Computed values

DD-RSH-CAM predicts that a Se_{O} center in tetragonal PbTiO3 (site 1b, first coordination shell 1 × Ti, average site–Ti distance 1.76 Å) has a minimum Se–O interatomic distance in charge state +6 of 1.69 Å, an off-centre displacement of the Se atom at charge +6 of 1.93 Å, a minimum Se–Ti interatomic distance in charge state +1 of 2.47 Å, an off-centre displacement of the Se atom at charge +1 of 0.03 Å, a minimum Se–Ti interatomic distance in charge state 0 of 2.38 Å and an off-centre displacement of the Se atom at charge 0 of 0.02 Å.